When Mg5PdPt4 [P4/mmm] is calculated with DFT-r2SCAN, the avg. Bader charge (Mg) is 1.62 e, the avg. Bader charge (Pd) is -1.46 e and the avg. Bader charge (Pt) is -1.66 e. When KYb(SO4)2 [P-1] is calculated with DFT-r2SCAN, the avg. Bader charge (K) is 0.90 e, the avg. Bader charge (Yb) is 2.31 e, the avg. Bader charge (S) is 4.11 e and the avg. Bader charge (O) is -1.43 e. When Co5PtAl6 [Cmmm] is calculated with DFT-r2SCAN, the avg. Bader charge (Co) is -1.80 e, the avg. Bader charge (Pt) is -3.05 e and the avg. Bader charge (Al) is 2.01 e. We ran DFT-r2SCAN on Ce2ScB6C3 [P6/mmm] and found that its avg. Bader charge (Ce) is 1.74 e, its avg. Bader charge (Sc) is 1.63 e, its avg. Bader charge (B) is 0.30 e and its avg. Bader charge (C) is -2.31 e. We ran r²SCAN+rVV10 on plumbous oxide [Pmn21] and found that its avg. Bader charge (Pb) is 1.23 e and its avg. Bader charge (O) is -1.23 e. We ran DFT-r2SCAN on Zr4SnSb7 [Pm] and found that its avg. Bader charge (Zr) is 1.45 e, its avg. Bader charge (Sn) is -0.33 e and its avg. Bader charge (Sb) is -0.78 e. When Sc2Ir3Al [Cmmm] is calculated with DFT-r2SCAN, the avg. Bader charge (Sc) is 1.63 e, the avg. Bader charge (Ir) is -1.78 e and the avg. Bader charge (Al) is 2.10 e. When Ce2Pd21Si6 [Fm-3m] is calculated with DFT-r2SCAN, the avg. Bader charge (Ce) is 1.63 e, the avg. Bader charge (Pd) is -0.43 e and the avg. Bader charge (Si) is 0.96 e. When NiCoSb2S2 [P21] is calculated with DFT-r2SCAN, the avg. Bader charge (Ni) is 0.20 e, the avg. Bader charge (Co) is 0.24 e, the avg. Bader charge (Sb) is 0.60 e and the avg. Bader charge (S) is -0.82 e. We ran DFT-r2SCAN on La2Cu4InGe3 [P-4m2] and found that its avg. Bader charge (La) is 1.53 e, its avg. Bader charge (Cu) is -0.32 e, its avg. Bader charge (In) is 0.05 e and its avg. Bader charge (Ge) is -0.62 e. We ran DFT-r2SCAN on La3BS6 [Cmc21] and found that its avg. Bader charge (La) is 1.94 e, its avg. Bader charge (B) is 1.56 e and its avg. Bader charge (S) is -1.23 e. We ran r²SCAN+rVV10 on C12H8CuN2O4 [Cc] and found that its avg. Bader charge (N) is -1.31 e, its avg. Bader charge (H) is 0.11 e, its avg. Bader charge (Cu) is 1.20 e, its avg. Bader charge (C) is 0.46 e and its avg. Bader charge (O) is -1.24 e. When Li3SnSiO4(BO3) [P21/m] is calculated with DFT-r2SCAN, the avg. Bader charge (Li) is 0.91 e, the avg. Bader charge (Sn) is 2.62 e, the avg. Bader charge (Si) is 3.32 e, the avg. Bader charge (B) is 2.40 e and the avg. Bader charge (O) is -1.58 e. We ran r²SCAN+U on monoclinic CsCoPO4 and found that its avg. Bader charge (Cs) is 0.90 e, its avg. Bader charge (Co) is 1.42 e, its avg. Bader charge (P) is 3.87 e and its avg. Bader charge (O) is -1.55 e. When Sc6As2P3Se [C2/m] is calculated with DFT-r2SCAN, the avg. Bader charge (Sc) is 1.69 e, the avg. Bader charge (As) is -1.68 e, the avg. Bader charge (P) is -1.80 e and the avg. Bader charge (Se) is -1.39 e. When MgPd6Cu2 [P-3m1] is calculated with DFT-r2SCAN, the avg. Bader charge (Mg) is 1.60 e, the avg. Bader charge (Pd) is -0.33 e and the avg. Bader charge (Cu) is 0.19 e.